DFT results

Calculations on an F atom (in ClF; bonded to Cl; accepting an H bond from O) of reacted ClF3 (split into ClF2O (with O from the slab, on In) and F (on In)) on amorphous InGaZnO4 surface with OH at an areal density of 6.9 nm⁻² (adsorbed at a surface density of 0.86 × 10¹⁴ per cm²) with PBEsol ΔSCF on r2SCAN+rVV10 geometries (remark: not checked against measurements; one small patch, and a learned potential made the glass; the surface is metastable, as it has a lower form; other products may be lower; less sure, as electrons probably drifted into a level that the hole pulls down) yield a core-level F 1s binding-energy shift (relative to F bonded to Cl in gaseous ClF3, a mean over 3 such atoms) of -3.92 eV. Calculations on the Zr-N pair (ZrHf–NO) in monoclinic hafnium dioxide (charge -1, on the O site with 4 Hf at 2.14 to 2.25 Å, atom: Zr with 6 O at 2.06 to 2.28 Å and 1 N at 2.17 Å, part of the defect) with r2SCAN ΔSCF (remark: such values missed their lab check, which had only other elements) yield a core-level Zr 3d binding-energy shift (relative to Zr on Hf's site at charge 0) of -0.70 eV, an initial-state part of the Zr 3d shift (relative to Zr on Hf's site at charge 0) of -0.57 eV and a final-state (screening) part of the Zr 3d shift (relative to Zr on Hf's site at charge 0) of -0.13 eV. With ωB97M-V//ωB97X-D3(BJ), we obtain for gaseous Pt(NH2)(acac) (name: (acetylacetonato)(amido)platinum) a Pt 5d share of the orbital emptied by vertical ionization of 56 %, a Pt 6s share of the orbital emptied by vertical ionization of 22 %, a N 2p share of the orbital emptied by vertical ionization of 11 %, a O 2p share of the orbital emptied by vertical ionization of 4 % and a root-mean-square radius of the orbital emptied by vertical ionization of 1.4 Å. With r2SCAN with HSE06 band edges, we obtain for interstitial Au in MgZn3Se4 (P-43m) (an ordered alloy) (remark: a lower state may be missing; spin-orbit coupling matters here, and is left out; less sure for a partly filled d or f shell; the host's gap may be too narrow) a transition level above valence band (+1/-1) of 2.42 eV and a transition level below conduction band (+1/-1) of 0.22 eV. With PBEsol on HSE06 geometries, we obtain for Os on Zr's site in monoclinic ZrO2 (P21/c) (charge +3, spin 1/2, about C1 symmetry, nucleus: Zr with 7 O at 2.04 to 2.30 Å, 3.48 Å from the atom with the most spin) (remark: not checked against measurements) a quadrupole coupling eQVzz/h of ⁹¹Zr of -35.6 MHz. With r2SCAN+rVV10, we obtain for the reaction La-O + NH3 → La-NH2 + H-O of one molecule with one La-O bond in La2Hf2O7 with an amorphous structure (one La–O bond (2.43 Å, chosen for a low saddle-point energy), La under attack 5-fold coordinated by O, leaving O shared by 1 Hf and 2 La at 118° and 129° to the bond) (remark: not checked against measurements; a learned potential made the glass; other bonds change too; the search is unsure in glasses with a metal) an energy of the molecule beside the bond before it reacts (relative to the free gas and the empty glass) of -0.10 eV. With RPBE//r2SCAN+rVV10, we obtain for the reaction NiCl2* + PMe3(g) → NiCl2(PMe3)* at the added Ni atom (originally bonded to 3 Ni) on Ni(111) with an adatom (1.30 nm² cell) (remark: not checked against measurements; a state may be metastable) a reaction energy of the ligand's uptake of -0.72 eV. Calculations on the one-electron reduction of aqueous [WO2Cl2(OH)(H2O)]⁻ to [WOCl2(OH)3]²⁻ with ωB97M-V/C-PCM//B3LYP-D4 with no outer waters and a literature proton hydration energy (remark: the same calculation in ωB97M-V/SMD missed its lab check) yield a standard reduction potential vs SHE of -0.65 V. With r2SCAN+rVV10//rev-vdW-DF2, we obtain for the reaction CoCl2* → CoCl* + Cl* on Co/Si-terminated CoSi(100) precovered with 8.5 Cl per nm² (supercell area of 1.17 nm²) (remark: the same calculation in rev-vdW-DF2 missed its lab check on clean surfaces' barriers; the surface itself rearranges; the energy of spin polarization is rev-vdW-DF2's; the layer rearranges into a higher form than its reference, and a lower one may exist; an adsorbed state may be short-lived; the barrier may be too high, as the path starts above the reactants' lowest state; only an estimate, as no saddle converged; the slab's lower magnetic state isn't used; may be off by tenths of an eV, from the treatment of spin) an activation barrier from the adsorbed reactant of 1.04 eV. Calculations on O_i near the SiO2/4H-SiC(11-20) interface (1.0 Å from interface 2 in a-SiO2, bonded to 2 Si for q = +2 and to 2 Si for q = -2) with HSE06 (remark: one site in one model; shallow levels aren't counted; includes a wider rearrangement of the stack; its rebonding leaves an atom further out short of a bond; the defect moves or rebonds away from this site; its depth differs with its charge) yield a stable charge with the Fermi level at the VBM of 4H-SiC of 2 e and a stable charge with the Fermi level at the CBM of 4H-SiC of -2 e. Calculations on a surface Al atom (bonded to F and 3 N; 1.7 Å below the adsorbate-free surface's top heavy atom) beside intact adsorbed GaMe3 on AlN(0001) with 3/4 ML of F (1 ML = one per top-layer Al atom) (adsorbed at a surface density of 1.00 × 10¹⁴ per cm²) with HSE06 ΔSCF on r2SCAN+rVV10 geometries (remark: its lab check passed, but had no case like this; the slab has an unscreened polarization field; the slab's own field lowers the top's lines by roughly 0.55 eV against the substrate's; its calibration, in a metal, may not carry over; at best metastable, as a reacted form is lower; a bond of the surface opens) yield a core-level Al 2p3/2 binding energy (from the vacuum level of the adsorbate-free surface, calibrated to one measured line) of 79.61 eV. With r2SCAN+rVV10 with PBEsol's Born charges and ε∞, we obtain for a periodic (110) heterostructure of alternating BaTiO3 and BaSnO3 perovskite layers (3 and 1 cation planes in turn, stress-free, space group Pmm2, pseudocubic axes a ≤ b, single domain at 0 K and fixed strain) (remark: this method missed its lab check; the cell is polar, so this may be a frozen ferroelectric's response) a permittivity between fields of ±1 MV/cm (normal to the layers) of 64.6, a polarization induced by 1 MV/cm (normal to the layers) of 5.63 μC/cm² and an energy density stored at 1 MV/cm (normal to the layers) of 2.77 J/cm³.